DFT results

With harmonic transition-state theory on optB88-vdW//rev-vdW-DF2, we obtain for the reaction Ru(cymene)(chd)* → Ru(cyclo[CH2CHCHCHCHCH])(cymene)* + H* on Ru(0001) precovered with 7.5 O per nm² (1.59 nm² cell, chd: 1,3-cyclohexadiene, cymene: p-cymene) (remark: the same calculation in rev-vdW-DF2 missed its lab check on clean surfaces' barriers; includes a transfer of charge that depends on the cell, and is probably overstated; may be too fast, as any rise to the separated fragments isn't counted) a base-10 logarithm of the forward reaction rate constant in s⁻¹ at 200 °C of 7.3, a base-10 logarithm of the forward reaction rate constant in s⁻¹ at 300 °C of 8.2 and a base-10 logarithm of the forward reaction rate constant in s⁻¹ at 400 °C of 8.9.

With harmonic transition-state theory on optB88-vdW//rev-vdW-DF2, we obtain for breakdown of Rh(CH2CHCH2)(CO)2* into Rh(CO)2* and CH2CHCH2* on an Rh(111) surface carrying a preadsorbed O layer of 7.9 atoms per nm² (lateral cell area: 1.01 nm²) (remark: the same calculation in rev-vdW-DF2 missed its lab check on clean surfaces' barriers; the layer rearranges into a higher form than its reference, and a lower one may exist; the search may have missed a lower arrangement of the layer; DFT didn't follow the whole path; may be too fast, as any rise to the separated fragments isn't counted) a base-10 logarithm of the forward reaction rate constant in s⁻¹ at 200 °C of -7.0, a base-10 logarithm of the forward reaction rate constant in s⁻¹ at 300 °C of -3.7, a base-10 logarithm of the forward reaction rate constant in s⁻¹ at 400 °C of -1.4 and a log10 of the unblocked reaction probability per gas-surface encounter at 300 °C (no blocking by the layer) of -5.1.